First-principles data

Mg2Sn3ZnO6 (Pm) | TPSSh | theoretical lowest direct band-gap energy E_dir: 2.086 eV | median optical excitation energy: 5.945 eV